DFT results

Within B3LYP-D4/C-PCM, hydrolytic P–O bond scission of PH(O)(OCH2CH3)-OCH2CH3 by H3O⁺ in aqueous acid (3 additional explicit water molecules, 1 M etchant, associative mechanism) (remark: this method missed its lab check; a lower path may exist; probably too high, as the hydronium must stay beside the bond) is found to have a ΔG at 25 °C from the lower to the upper of the two points defining the ωB97M-V barrier of 137.6 kJ/mol.